Simulation summary

compound & case & functional & remark & result \\
\hline
AbbA BccB stacking configuration of a parallel GaS bilayer & under a vertical pressure of 8 GPa, sites lettered from the bottom, anions in capitals & rev-vdW-DF2 & not checked against measurements & calculated band-gap energy 1.61 eV \\
wurtzite AlN with Mg on 4.17% of the cation sites and Ge on 4.17% of the cation sites & stress-free, one quasi-random Al44Mg2Ge2N48 cell, uniform polarization reversal through the layered hexagonal structure & HSE06 on r2SCAN+rVV10 geometries & - & calculated band-gap energy (at the transition state) 4.07 eV \\
HfO$_2$ in the orthorhombic Pbcn structure with 6.25% La on the cation sublattice and 1.56% charge-compensating vacancies on the O sublattice & clamped to the polar phase's (001) plane at -2% biaxial strain, in its own lowest orientation, one quasi-random Hf30La2O63 cell & HSE06 on r2SCAN+rVV10 geometries & not checked against measurements & calculated band-gap energy (counting any defect levels) 4.89 eV \\
MgCl$_2$ (top)/SnS$_2$ (bottom) bilayer with antiparallel alignment and AbC AcB stacking & sites lettered from the bottom, anions in capitals, strained to a common lattice & optB86b-vdW & not checked against measurements & calculated band-gap energy 1.51 eV \\
t-Hf$_{0.5}$Zr$_{0.5}$O$_2$ (space group P42/nmc) co-doped with 6.25% Al and 6.25% Gd on cation sites plus 3.12% compensating V_O per O site & stress-free, one quasi-random Hf14Zr14Al2Gd2O62 cell & HSE06 on r2SCAN+rVV10 geometries & not checked against measurements; the tetragonal cell is distorted, and is tetragonal only on average; 4f levels left out & calculated band-gap energy (counting any defect levels) 5.63 eV \\
polar orthorhombic ZrO$_2$ (space group 29) with cation-site Al at 12.5% and compensating O vacancies on 3.12% of the O sublattice & clamped to the polar phase's (111) plane at 0% biaxial strain, in its own lowest orientation, one quasi-random Zr28Al4O62 cell & r2SCAN meta-GGA & not checked against measurements; the best-oriented polar phase is strongly distorted & calculated band-gap energy (counting any defect levels) 4.26 eV \\
In/V co-substituted rutile TiO$_2$ (1 In and 1 V per 16 f.u., each replacing one Ti) & lowest arrangement found, stress-free, space group Cm & DFT (PBEsol) & not checked against measurements & calculated band-gap energy 1.70 eV \\
bulk crystalline Al$_{0.86}$B$_{0.14}$N with a wurtzite lattice & ordered alloy with zigzag chains of the rarer cation, stress-free & LDA on r2SCAN+rVV10 geometries & not checked against measurements & calculated band-gap energy 4.57 eV \\
Ca and Ti co-doped wurtzite AlN (8.33% and 8.33% of cation sites, respectively) & (0001) film at -2% biaxial strain, one quasi-random Al40Ca4Ti4N48 cell, lowest unconstrained path found for polarization reversal in 48 formula units & HSE06 on r2SCAN+rVV10 geometries & - & calculated band-gap energy (at the transition state) 3.03 eV \\
monoclinic (P21/c) ZrO2 with Ba on 6.25% of the cation sites and Mo on 6.25% of the cation sites & stress-free, one quasi-random Zr28Ba2Mo2O64 cell & r2SCAN meta-GGA & not checked against measurements; the monoclinic phase is strongly distorted & calculated band-gap energy (counting any defect levels) 2.42 eV \\
rock salt AlN with Sb on 8.33% of the cation sites & stress-free, one quasi-random Al44Sb4N48 cell & r2SCAN meta-GGA & the same calculation in HSE06 missed its lab check & calculated band-gap energy (counting any defect levels) 2.06 eV \\
polar orthorhombic (Pca21) HfO2 with Sc on 6.25% of the cation sites and compensating vacancies on 1.56% of the O sites & clamped to the polar phase's (001) plane at +2% biaxial strain, in its own lowest orientation, one quasi-random Hf30Sc2O63 cell & HSE06 on r2SCAN+rVV10 geometries & not checked against measurements & calculated band-gap energy (counting any defect levels) 5.12 eV \\